Formula  Space group  System  experiment  Functional  Remark  Result
porous methylated silica glass (SiCOH) containing two CH3 groups per three Si (modeled by Si27C18O45H54)  -  reaction Si-O + HCl → Si-Cl + H-O of one molecule with one Si-O bond, scissile bond 1.63 Å, one site picked for low product energy, Si reaction center bound to 3 O and 1 C, departing O bound to 2 Si at 151° from the scissile bond  -  rev-vdW-DF2 on r2SCAN+rVV10 geometries  not checked against measurements; the glass is a bond-switching model  insertion energy of the intact molecule from the gas phase to a site beside the bond in the empty glass -0.34 eV
ZrN  Fm-3m, no. 225  stretched along [100], otherwise unconstrained  -  r2SCAN  past the first instability in r2SCAN  shortest Zr–N bond length at peak stress among bonds present in the unstrained crystal 2.25 Å; maximum Zr–N bond length at peak stress (bonds as defined in the unstrained crystal) 2.58 Å
ε-TaN  P-62m, no. 189  -  TaN (hexagonal): formation enthalpy = -252.5 kJ/mol  rev-vdW-DF2  not checked against measurements  formation enthalpy -1.32 eV per atom
gas-phase oxidative addition of HCl to Ir(CH2CHCH2)(CO)3 to form IrH(CH2CHCH2)Cl(CO)3  -  -  -  transition-state theory with Eckart tunneling on CCSD(T)//ωB97X-D3(BJ)  the same calculation in ωB97M-V missed its lab check on rates; may be far slower at low pressure; its basis overbinds saddles with such heavy atoms, so the barrier is probably too low  log10 rate constant (cm3 molecule-1 s-1, 100 °C, high-P limit) -27.4; log10 rate constant (cm3 molecule-1 s-1, 200 °C, high-P limit) -24.3; log10 rate constant (cm3 molecule-1 s-1, 300 °C, high-P limit) -22.2; log10 rate constant (cm3 molecule-1 s-1, 400 °C, high-P limit) -20.7
gaseous Cu(OtBu)⁻  -  doublet, anion of: (tert-butoxo)copper  -  ωB97X-D3(BJ)  -  zero-point energy EZP 3.377 eV
aqueous hydrolysis step [MoO(OH)4]⁻ + H2O → [MoO(OH)5]²⁻ + H⁺  -  -  -  ωB97M-V/SMD//B3LYP-D4 with no outer waters and a literature proton hydration energy  this method missed its lab check; the method's mean absolute error on like measurements is 4.1 log units  pKa (25 °C) 22.0; standard Gibbs free energy of reaction at 25 °C 125.3 kJ/mol
gaseous In(CH2tBu)Cl2⁺  -  doublet, cation of: dichloro(neopentyl)indium  -  ωB97X-D3(BJ)  the ion is at best metastable  zero-point energy EZP 4.101 eV
initially clean Ir(111) after adsorption of 15.7 S atoms per nm²  -  surface area of 0.76 nm² per cell  -  r2SCAN+rVV10  a rebuilt layer, which a real surface needn't reach; from a provisional projection  pre-modification mean ICOHP of intact back bonds to Ir for lifted surface Ir coordinated by 4 added S -1.57 eV; ICOHP_avg of the unbroken back bonds to Ir following modification (raised surface Ir bearing 4 added S) -1.09 eV
a free-standing (011) film of 12 cation layers cut from polar orthorhombic (Pca21) ZrO2  -  polar axis c, with 3 H2O taken up on each face and 1 × (H⁺ taken off on the positive face and H⁺ added on the negative face) per 38 Å² cell  -  r2SCAN+rVV10  the same calculation in HSE06 missed its lab check; sensitive to the arrangement of H; the k-mesh can miss a band edge  bulk-referenced ionization potential of the positively polarized surface 6.56 eV; IP (bulk VBM, P⁻ surface) 6.06 eV
TiAlN2  I41/amd  F trapped at a vacancy of Ti, F next to 2 Ti and 5 N and 1 Al, one Al atom moved from its own site to a site of Ti  -  PBEsol on rescaled r2SCAN geometries  not checked against measurements; the lone vacancy reconstructs, with one Al atom moved from its own site to a site of Ti  vacancy trapping energy of interstitial fluorine neglecting zero-point energy (positive when trapping is favorable) 1.30 eV; trapping energy of interstitial fluorine at the vacancy (positive if trapping is favourable, including r2SCAN zero-point energy) 1.29 eV
(0001) face of beta-Si3N4 carrying 6.0 OH and 6.0 NH groups per square nanometer  -  etch step (*N)SiF3 + HF(g) → *NH + SiF4(g) (HF breaking the last Si-N back bond; once the site has reacted with 2 HF), simulation cell of 1.50 nm²  -  r2SCAN+rVV10  the reference surface relaxed to a lower form; the surface is metastable, as it has a lower form  change in supercell dipole along the outward surface normal, from the pre-reaction surface to the post-reaction surface free of gaseous products 0.26 e Å
interstitial O in amorphous In-Ga oxide (In:Ga = 2:1)  -  at a site where it rests at charge 0 as a peroxide ion, with O bonded to In at 2.18 Å, In at 2.23 Å, In at 2.26 Å, and O bonded to In at 2.17 Å, In at 2.43 Å, In at 2.56 Å  -  DD-PBE0  a learned potential made the glass; not checked against measurements, and a related check on crystals missed; a single hole may be bound too weakly; one site in one model  effective correlation energy U -0.94 eV
aqueous cleavage of the Si-Sb bond of SiH2(OH)-SbH2 (a cluster model of antimony-doped silicon) by HF2⁻  -  3 additional explicit H₂O, etchant at 1 mol L⁻¹, associative reaction path  -  DLPNO-CCSD(T)/CBS//B3LYP-D4 plus ωB97M-V/SMD solvation  this method missed its lab check; the vibrations don't confirm a saddle  Gibbs free energy barrier at 25 °C (largest rise from the reactants or any preceding minimum) 54.8 kJ/mol; common logarithm of the transition-state theory (TST) rate per bond per second in 1 molar etchant at 25 °C 3.2
single gas-phase pair of neutral B and Cl atoms  -  b = 0 trajectory on the lowest electronic state found, as a function of relative translational energy  -  scalar-relativistic CCSD(T)  not checked against measurements  internuclear separation at closest approach for E = 1 eV 1.246 Å; internuclear separation at closest approach for E = 3 eV 1.202 Å; internuclear separation at closest approach for E = 10 eV 1.098 Å; internuclear separation at closest approach for E = 30 eV 0.941 Å; internuclear separation at closest approach for E = 100 eV 0.705 Å; internuclear separation at closest approach for E = 300 eV 0.470 Å
CH3CH(CH3)OH adsorbed on CO-precovered Rh(111) with 9.9 CO per nm²  -  in-plane cell area 1.01 nm²  -  optB88-vdW//rev-vdW-DF2  the same calculation in rev-vdW-DF2 missed its lab check on clean surfaces  adsorption energy ΔE_ads (exothermic negative) -0.89 eV; ΔΔE_ads vs. clean surface (positive = weaker binding) 0.00 eV
the reaction Al(C2H5)(acac)* → Al(C2H5)* + acac* on Al/Sc-terminated Al3Sc(111)  -  acac: acetylacetonate  -  harmonic transition-state theory on optB88-vdW//rev-vdW-DF2  the same calculation in rev-vdW-DF2 missed its lab check on barriers; the saddle has no imaginary mode on a rigid slab  log10 of the forward rate constant in s⁻¹ at 200 °C 7.9; log10 of the forward rate constant in s⁻¹ at 300 °C 8.8; log10 of the forward rate constant in s⁻¹ at 400 °C 9.5; log10 of the reverse rate coefficient in s⁻¹ per surface site at 300 °C, for unit coverages of the reacting species 8.8
the reaction SiH2* → SiH* + H* on Si-terminated NiSi2(111)  -  -  -  harmonic transition-state theory on RPBE//rev-vdW-DF2  -  log10 of the forward rate constant in s⁻¹ at 200 °C 9.7; log10 of the forward rate constant in s⁻¹ at 300 °C 10.3; log10 of the forward rate constant in s⁻¹ at 400 °C 10.7; log10 of the reverse rate coefficient in s⁻¹ per surface site at 300 °C, for unit coverages of the reacting species 8.9
Cu  Fm-3m, no. 225  pair of substitutional zinc (replacing copper) and interstitial carbon atoms, 4.02 Å pair in a 108-site cell, 1 host atom common to both first shells, C–Cu coordination number 6  -  r2SCAN  not checked against measurements  binding energy (positive for attraction) 0.006 eV
the reaction Mo(PF3)4* → Mo(PF3)3* + PF3* on Mo(110)  -  -  -  optB88-vdW//rev-vdW-DF2  the same calculation in rev-vdW-DF2 missed its lab check; an earlier saddle may be higher  transition-state energy relative to the adsorbed reactant 0.33 eV
substitutional iridium on an copper site in a-Cu50Zr50  -  mean across local environments, one per site  -  r2SCAN  a learned potential made the glass  Ir magnetic moment 0.0 Bohr magnetons; nearest-neighbor distance of Ir 2.58 Å
one Na atom on free-standing monolayer 1H-WS2 with a vacancy of one W and three of its S neighbours (cut from the upper face)  -  -  -  RPBE on r2SCAN+rVV10 geometries  the same calculation in r2SCAN+rVV10 missed its lab check  binding energy at the most stable site, relative to the free atom (positive = bound) 1.97 eV; transition-state energy relative to the isolated atom, for passage through the sheet -0.26 eV; energy relative to an adatom on the pristine sheet at its deepest site -1.56 eV; transition-state energy of through-layer migration, adatom on the pristine layer as reference 0.15 eV
a rearranged form of amorphous InGaZnO4 with OH, after replacing 1.7 OH per nm² by F  -  1.16 nm² cell  -  r2SCAN+rVV10  from a provisional projection; one patch of a glass that a learned potential made  arithmetic mean of the F-Ga ICOHP over added F atoms bonded to 1 Ga -6.81 eV; mean fluorine–gallium bond order (ICOBI) for added fluorine bound to 1 Ga 0.64
gaseous CoF(NH2)  -  name: amidofluorocobalt  -  ωB97M-V//ωB97X-D3(BJ)  -  spin multiplicity of the ground state 4
amorphous In-Ga-O with In:Ga = 1:2  -  Ga atom (bonded to 5 O at 1.82 to 2.29 Å), quenched structure 1, no defects  -  r2SCAN  such values missed their lab check; a learned potential made the glass  ⁷¹Ga quadrupole coupling constant (C_Q) 14.4 MHz; asymmetry ηQ of the quadrupole coupling tensor 0.48